First-principles data

An O atom (bonded to 3 Ga; 2.98 Å from the defect) at interstitial H (charge -1; as a hydroxyl; nearest metals Ga at 2.4 Å, Ga at 2.5 Å, Zn at 2.8 Å, Ga at 2.9 Å and Ga at 3.1 Å) in glassy InGaZnO$_4$ was studied in DFT-r2SCAN (remark: such values missed their lab check; a learned potential made the glass; metals trap two of the electrons, and in HSE06 such forms are almost never as stable as charge +1), where its quadrupole coupling C_Q of ¹⁷O equals 4.74 MHz and its field-gradient asymmetry η equals 0.56.